At the HSE06 ΔSCF on r2SCAN geometries level, an In atom (with a share of the trapped electrons; neighbours O at 2.12, 2.16, 2.18 and 2.57 Å; nearest metal Zn at 2.93 Å; 1.77 Å from the defect) at an O vacancy (charge 0; the missing O was bonded to 2 In and 2 Zn; nearest metals In at 1.8 Å, Zn at 2.0 Å, Zn at 2.1 Å, In at 2.4 Å and Zn at 3.2 Å) in amorphous InGaZnO_x (In/Ga/Zn molar ratio 3/1/1) (remark: not checked against measurements; a learned potential made the glass) shows a core-level In 3d binding-energy shift (relative to its element's mean in the defect-free film) of -0.62 eV.
At the ωB97X-D3(BJ) level, gaseous BF(OH)⁻ (singlet, anion of: fluoro(hydroxo)boron) shows a zero-point energy of 0.498 eV.
According to harmonic transition-state theory on optB88-vdW//rev-vdW-DF2, the reaction Sc(C2H5)Cp2* → Sc(C2H4)Cp2* + H* on Al/Sc-terminated Al3Sc(111) (remark: the same calculation in rev-vdW-DF2 missed its lab check on barriers) has a log10 of the forward rate constant in s⁻¹ (200 °C) of 5.5, a log10 of the forward rate constant in s⁻¹ (300 °C) of 7.0, a log10 of the forward rate constant in s⁻¹ (400 °C) of 8.1 and a log10 of the backward rate constant in s⁻¹ (300 °C, per site at unit coverages) of 4.7.
According to transition-state theory on ωB97M-V//PBE0-D3(BJ), the gas-phase reaction SiPh(OMe)3 + HF → SiF(OMe)3 + C6H6 (remark: not checked against measurements; the barrier from the reactants' complex may be much higher) has a log10 of the rate per molecule in s⁻¹ under 100 Pa of the co-reactant (200 °C) of -11.3, a log10 of the rate per molecule in s⁻¹ under 100 Pa of the co-reactant (300 °C) of -9.0 and a log10 of the rate per molecule in s⁻¹ under 100 Pa of the co-reactant (400 °C) of -7.3.
At the ωB97M-V//ωB97X-D3(BJ) level, the Sb(CF3)Cl⁺ + Cl dissociation pathway of isolated Sb(CF3)Cl2⁺ (remark: not checked against measurements) shows a dissociation energy at 0 K of 2.17 eV.
At the LAK with a full core hole on r2SCAN geometries level, an O atom (neighbours Ga at 1.85 Å (which has 4 O), Ga at 1.91 Å (4 O), Ga at 1.91 Å (4 O)) in a-InGaO (In:Ga = 1:1) (defect-free, melt-quenched sample 2, broadened by 1 eV, energy scale aligned to the experimental peak of ZnO) (remark: not checked against measurements; a learned potential made the glass) shows a peak cross-section of the O K-edge absorption (1st of 3 peaks) of 1.47 Mb, a peak cross-section of the O K-edge absorption (2nd of 3 peaks) of 0.48 Mb and a peak cross-section of the O K-edge absorption (3rd of 3 peaks) of 0.39 Mb.
According to LDA, wurtzite Al0.67Sc0.33N with Ga on 16.7% of the cation sites ((0001) film at -3% biaxial strain, one quasi-random Al24Sc16Ga8N48 cell, uniform polarization reversal through the layered hexagonal structure) has a spontaneous polarization (half the charge switched along c) of 131.7 μC/cm².
At the ωB97M-V//ωB97X-D3(BJ) level, the gas-phase dissociation HfMe(NMe2)⁺ → Hf(NMe2)⁺ + CH3 (remark: not checked against measurements) shows a dissociation energy at 0 K of 2.73 eV.